Calculated properties

HSE06-D3//r²SCAN+rVV10 run on adsorbed H2S on hydroxylated bixbyite-type In2O3(111), 3.4 bridging OH/nm², coverage 0.56 per nm², reacted: split into SH (on In) and H (on O), 1 S-H bond opened (remark: not checked against measurements; other products may be lower) finished: reactive adsorption energy relative to the gas-phase molecule (negative = exothermic) = -1.63 eV
transition-state theory on rev-vdW-DF2//r²SCAN+rVV10 run on bare (111) face of platinum, reaction Hf(NMe2)4 → Hf(NMe2)3* + NMe2* (Hf(NMe2)4 = tetrakis(dimethylamido)hafnium) at a full inhibitor layer of 3-hexyne (bound by hexyne → C6H9* + ½ H2; 3.0 per nm²), supercell area 1.67 nm², p_gas = 10 Pa (remark: not checked against measurements; from a constrained structure, not a true saddle; the final products' energy is unknown; with estimated vibrations) finished: lg(r_net / s⁻¹) per site, competing pathways excluded, T = 150 °C = -55.5, lg(r_net / s⁻¹) per site, competing pathways excluded, T = 250 °C = -46.3, lg(r_net / s⁻¹) per site, competing pathways excluded, T = 350 °C = -40.1
HSE06-D3(BJ)//r²SCAN+rVV10 run on strained Si(001)-2x1:H (−3.0% in-plane, negative for compression), reaction H* + H* → H2(g) (recombinative desorption) with one atom from each of two neighbouring top atoms that aren't dimerised (SiH-H and SiH-H), cell cross-section 2.22 nm² parallel to the surface (remark: r2SCAN+rVV10 missed its lab check on barriers; a lower path may exist) finished: activation barrier = 2.61 eV, barrier for the back reaction of the adsorbed products = 2.51 eV
rev-vdW-DF2//r²SCAN+rVV10 run on rearranged form of bare C54-TiSi2(001), after adsorbing 5.1 H per nm², reaction H(g) → H(surface), 1.57 nm² cell (remark: not checked against measurements) finished: mean ΔE_rxn from zero up to this coverage = -2.60 eV
DFT (r2SCAN) run on α-quartz SiO2 (P3221), B on Si's site next to a vacancy of O, in its lowest form at each charge (remark: the supercell may bias an open shell's anisotropy; not checked against measurements) finished: algebraically smallest eigenvalue of Pij, the elastic dipole tensor, in the 0 charge state (positive if the crystal expands) = -3.2 eV, middle principal value of the elastic dipole tensor Pij at q = 0 (positive = expands the crystal) = -2.8 eV, elastic dipole tensor, max. principal value (q = 0, > 0 for expansion) = 0.3 eV
dielectric-dependent r²SCAN hybrid on r²SCAN geometries run on Ge (Fd-3m), perfect screw dislocation, Burgers vector 1/2⟨110⟩, line along ⟨110⟩, core structure: glide set, reconstructed with a double period, dipole array with cores 20 Å apart (remark: the same calculation in r2SCAN missed its lab check; an electronic state is unsure; the lowest core is split in two, so its energy depends on the cell) finished: ΔE_core per unit dislocation length, referenced to the core configuration most stable in r2SCAN = 0.063 eV/Å
hybrid DFT (HSE06) run on Pca2_1 Hf0.5Zr0.5O2:(Y,Sc) with 6.25% Y and 6.25% Sc on the cation sublattice and 3.12% charge-compensating V_O on the O sublattice, at zero stress, single quasirandom Hf14Zr14Y2Sc2O62 supercell without domain walls, tensor axes: 1 long axis, 3 along P (P = 0 in fluorite) (remark: not checked against measurements; the polar phase is strongly distorted) finished: C11 = 257 GPa, C22 = 408 GPa, C33 = 394 GPa, C23 = 132 GPa, C13 = 64 GPa, C12 = 121 GPa
DFT (r2SCAN) run on amorphous Al2O3 layer between W(110) electrodes, interface #1 (remark: one small model of the interface; the same calculation in HSE06 failed its lab check) finished: SBH for electrons at the metal/oxide contact = 1.14 eV
transition-state theory on r²SCAN+rVV10 (no better than guessing on published processes) run on clean Ru(0001) surface versus an a-HfO2 surface with 6.7 OH groups per nm², initial uptake of tetrakis(dimethylamido)hafnium after the inhibitor hexamethyldisilazane (100 Pa; a layer with a one-molecule gap in each cell wherever it stays), precursor pressure of 10 Pa (remark: this method missed its lab check on sticking probabilities; first steps on ideal surfaces, not a film's selectivity; one patch of a glass that a learned potential made; this approach missed its lab check on selectivity) finished: decadic logarithm of the uptake rate ratio r(Ru(0001))/r(HfO2) at 150 °C = 0.0, decadic logarithm of the uptake rate ratio r(Ru(0001))/r(HfO2) at 250 °C = 0.0, decadic logarithm of the uptake rate ratio r(Ru(0001))/r(HfO2) at 350 °C = 0.0
hybrid DFT (HSE06) run on Mo-site Nb in free-standing 2H-MoSe2 single layer finished: lowest-energy charge state for a mid-gap Fermi level = -1 e, highest accessible stable charge state q = 0.00 e, most negative stable charge state = -1 e
LC-ωPBE-D3(BJ)/SMD//B3LYP-D4 run on aqueous cleavage of the Ge-O bond of GeH2(GeH3)-OH (a cluster model of germanium) by H2O2 (keeping its O-O bond), extra explicit waters: 3, etchant: 1 M, mechanism: associative (remark: this method missed its lab check; the change with temperature is unreliable) finished: log10(k_Eyring/s⁻¹) per bond at 80 °C with 1 mol/L etchant = -3.2
r²SCAN+rVV10 run on bare Ru(0001), reaction C6H9* + H2 → hexyne + H* at a full inhibitor layer of 3-hexyne (bound by hexyne → C6H9* + ½ H2; 3.2 per nm²), 1.57 nm² cell (remark: this method missed its lab check on layers' densities and losses; a barrierless path may exist; a higher saddle may lie on the way) finished: apparent activation energy relative to the separated reactants = -0.48 eV, highest energy barrier from a minimum lying on the path itself = 0.48 eV